First-principles data

| crystal | case | method | remark | energy cost of desorption [eV] |
|---|---|---|---|---|
| otherwise clean GaAs(001)-c(4×4)β | reaction C2H5* → C2H5(g) (desorption of a radical) at a surface As atom, a neighbouring As bears nothing, the dimer is the middle one of its block, 1.28 nm² cell | RPBE//r2SCAN+rVV10 | not checked against measurements | 0.67 |
| otherwise H-covered GaN(000-1) | reaction CH3* → CH3(g) (desorption of a radical) at a surface N atom, H on three top atoms in four, a neighbouring N bears H, 1.05 nm² cell | rev-vdW-DF2//r2SCAN+rVV10 | not checked against measurements | 3.86 |
| (111) surface of diamond covered with hydrogen except at the reaction site | reaction CH3* → CH3(g) (desorption of a radical) at a surface C atom, H bonded to a neighbouring C, A = 0.88 nm² per cell | RPBE//r2SCAN+rVV10 | not checked against measurements | 2.88 |
| 4H-SiC(0001) with single-bilayer steps and hydrogen passivation everywhere but the reaction site | reaction Cl* → Cl(g) (desorption of a radical) at a surface C atom at a step's edge, H bonded to a neighbouring C, A = 2.62 nm² per cell | r2SCAN+rVV10 | not checked against measurements | 3.15 |
| H-covered 4H-SiC(0001) | reaction H* → H(g) (desorption of a radical) at a surface Si atom, 0.98 nm² cell | r2SCAN+rVV10 | not checked against measurements | 3.92 |
| otherwise clean InP(110) | reaction CH3* → CH3(g) (desorption of a radical) at a surface In atom, a neighbouring P bears nothing, 1.47 nm² cell | HSE06-D3(BJ)//r2SCAN+rVV10 | not checked against measurements | 1.09 |